DFT results

[HSE06-D3(BJ)//r2SCAN+rVV10] OH-terminated amorphous HfO2 (6.7 OH nm⁻²), reaction O-[C6H15Si]* + Hf(NMe2)4 → O-Hf(NMe2)3* + [C6H15Si]NMe2 (Hf(NMe2)4 = tetrakis(dimethylamido)hafnium) at a full inhibitor layer of butyl(dimethylamino)dimethylsilane (bound by SiMe2(nBu)(NMe2) + H* → SiC6H15* + C2H7N; 2.5 per nm²), 1.19 nm² cell (remark: not checked against measurements; from a constrained structure, not a true saddle; one patch of a glass that a learned potential made): saddle-point energy relative to the isolated reactants = 3.54 eV, ETS − EIS, with the adsorbed state as initial state (IS) = 4.37 eV
[rev-vdW-DF2//r2SCAN+rVV10] clean TiN(100) surface, reaction Ru(cymene)(chd) → Ru(chd)* + cymene* (Ru(cymene)(chd) = (1,3-cyclohexadiene)(p-cymene)ruthenium) at a full inhibitor layer of acetic acid (bound by AcOH → C2H3O2* + ½ H2; 5.6 per nm²), less one molecule per cell,, 1.78 nm² cell (remark: not checked against measurements; from a constrained structure, not a true saddle): saddle-point energy relative to the isolated reactants = 4.43 eV, ETS − EIS, with the adsorbed state as initial state (IS) = 5.31 eV, transition-state destabilization by the inhibitor (positive if raised), inhibited minus uninhibited surface at their respective best sites = 4.41 eV
[rev-vdW-DF2//r2SCAN+rVV10] clean W(110), reaction Si(OH)(OtBu)3 → Si(OtBu)3* + OH* (Si(OH)(OtBu)3 = tris(tert-butoxy)(hydroxy)silane) at a full inhibitor layer of butanethiol (bound by BuSH → C4H9S* + ½ H2; 6.1 per nm²), 1.48 nm² cell (remark: not checked against measurements; a surface atom is drawn up, over an unknown barrier; from a constrained structure, not a true saddle; its electronic state is in doubt): saddle-point energy relative to the isolated reactants = 9.57 eV, ETS − EIS, with the adsorbed state as initial state (IS) = 10.12 eV, transition-state destabilization by the inhibitor (positive if raised), inhibited minus uninhibited surface at their respective best sites = 11.08 eV
[optB88-vdW//r2SCAN+rVV10] bare Ru(0001), reaction [C3H5O]* + Ru(tmm)(CO)3 → [C3H5O]Ru(tmm)(CO)2* + CO (Ru(tmm)(CO)3 = tricarbonyl(trimethylenemethane)ruthenium) at a full inhibitor layer of acetone (bound by acetone → C3H5O* + ½ H2; 4.4 per nm²), less one molecule per cell,, 1.57 nm² cell (remark: not checked against measurements; a lower path may exist; the top may be a constrained point on the way into the layer): saddle-point energy relative to the isolated reactants = -0.41 eV
[optB88-vdW//r2SCAN+rVV10] clean Cu(111), reaction Ru(dmpd)2 → C14H21Ru* + H* (by C-H scission; Ru(dmpd)2 = bis(2,4-dimethylpentadienyl)ruthenium) at a full inhibitor layer of aniline (bound by aniline → C6H6N* + ½ H2; 5.4 per nm²), less one molecule per cell,, 1.48 nm² cell (remark: not checked against measurements): saddle-point energy relative to the isolated reactants = 2.58 eV, ETS − EIS, with the adsorbed state as initial state (IS) = 3.34 eV, transition-state destabilization by the inhibitor (positive if raised), inhibited minus uninhibited surface at their respective best sites = 2.21 eV
[HSE06-D3(BJ)//r2SCAN+rVV10] OH-terminated amorphous SiO2 (4.1 OH nm⁻²), reaction O-H* + RuCpEt(CO)2 → O-Ru(C5H5)(CO)2* + C2H6 (RuCpEt(CO)2 = dicarbonyl(cyclopentadienyl)(ethyl)ruthenium) at a full inhibitor layer of acetic acid (bound by AcOH + OH* → C2H3O2* + H2O; 3.4 per nm²), less one molecule per cell,, 1.45 nm² cell (remark: not checked against measurements; one patch of a glass that a learned potential made; the slab has a lower form): saddle-point energy relative to the isolated reactants = 0.93 eV, ETS − EIS, with the adsorbed state as initial state (IS) = 1.67 eV, transition-state destabilization by the inhibitor (positive if raised), inhibited minus uninhibited surface at their respective best sites = 0.87 eV, reaction energy with the products still adsorbed, referenced to the separated reactants = -0.79 eV, reaction energy including product desorption, relative to the separated reactants = -0.48 eV
[HSE06-D3(BJ)//r2SCAN+rVV10] NH2/NH-terminated amorphous Si3N4 (4.3 NH2/nm², 4.3 NH/nm²), reaction N-H* + Hf(NMe2)4 → N-Hf(NMe2)3* + HNMe2 (Hf(NMe2)4 = tetrakis(dimethylamido)hafnium) at a full inhibitor layer of (3-aminopropyl)triethoxysilane (bound by APTES → SiC9H22NO3* + H*; 1.7 per nm²), less one molecule per cell,, 1.16 nm² cell (remark: not checked against measurements; its edge-sharing tetrahedra may be unusually reactive; one patch of a glass that a learned potential made; the slab has a lower form): saddle-point energy relative to the isolated reactants = -0.74 eV, ETS − EIS, with the adsorbed state as initial state (IS) = 0.28 eV, transition-state destabilization by the inhibitor (positive if raised), inhibited minus uninhibited surface at their respective best sites = 0.19 eV, reaction energy with the products still adsorbed, referenced to the separated reactants = -0.93 eV, reaction energy including product desorption, relative to the separated reactants = -1.23 eV
[rev-vdW-DF2//r2SCAN+rVV10] clean Mo(110), reaction Hf(MeCp)2Me2 → Hf(MeCp)2Me* + Me* (Hf(MeCp)2Me2 = dimethylbis(methylcyclopentadienyl)hafnium), 1.12 nm² cell (remark: r2SCAN+rVV10 missed its lab check on barriers; from a constrained structure, not a true saddle): saddle-point energy relative to the isolated reactants = -1.18 eV
[optB88-vdW//r2SCAN+rVV10] clean Rh(111), reaction HfCl4 → HfCl3* + Cl* at a full inhibitor layer of (dimethylamino)trimethylsilane (bound by SiMe3(NMe2) → SiC5H14N* + ½ H2; 2.0 per nm²), 0.99 nm² cell (remark: not checked against measurements; from a constrained structure, not a true saddle; its electronic state is in doubt; r2SCAN+rVV10's magnetism here may be an artefact; the inhibitors move aside, over an unknown barrier; the top may be a constrained point on the way into the layer): saddle-point energy relative to the isolated reactants = -0.06 eV, transition-state destabilization by the inhibitor (positive if raised), inhibited minus uninhibited surface at their respective best sites = 1.84 eV
[r2SCAN+rVV10] hydroxylated (0001) surface of wurtzite ZnO with 5.6 bridging OH groups per nm², reaction SiMe3(NMe2) → SiMe3* + NMe2* (SiMe3(NMe2) = (dimethylamino)trimethylsilane), 1.08 nm² cell (remark: this method missed its lab check on barriers; a lower path may exist; an unconfirmed saddle; the polar slab has an unscreened field; the saddle may be that of another motion): saddle-point energy relative to the isolated reactants = -0.29 eV